We ran transition-state theory on HSE06-D3(BJ)//r²SCAN+rVV10 on the reaction [C2H5O]* + Mo(NtBu)2(NMe2)2 → NMe2* + [C2H5O]Mo(NtBu)2(NMe2) (Mo(NtBu)2(NMe2)2 = bis(tert-butylimido)bis(dimethylamido)molybdenum) at a full inhibitor layer of ethanol (bound by EtOH + OH* → C2H5O* + H2O; 5.4 per nm²), less one molecule per cell, on amorphous Al$_2$O$_3$ surface bearing 7.2 OH groups per nm² (supercell area 1.11 nm², p$_{gas}$ = 10 Pa) (remark: not checked against measurements; crowded by its periodic images; from a constrained structure, not a true saddle; one patch of a glass that a learned potential made; the constraint may raise the top; the slab has a lower form; with estimated vibrations) and found that its Arrhenius activation energy of the reaction from the adsorbed state (250 °C) is 1.99 eV and its log10 of the rate constant of the reaction from the adsorbed state in s⁻¹ (250 °C) is -11.1.
We ran PBEsol ΔSCF on r²SCAN+rVV10 geometries on a Mg atom (in C5H5Mg; bonded to 5 C, and to O of the surface) of reacted MgCp2 (split into C5H5Mg (on O) and C5H5 (on Si)) on amorphous SiO$_2$ after drying, with 1.4 free OH/nm² and exposed, strained Si centers (coverage 0.69 × 10¹⁴ cm⁻²) (remark: not checked against measurements; one small patch, and a learned potential made the glass; the surface is metastable, as it has a lower form; other products may be lower) and found that its core-level Mg 2p3/2 binding-energy shift (relative to Mg bonded to 10 C in gaseous MgCp2) is 0.45 eV.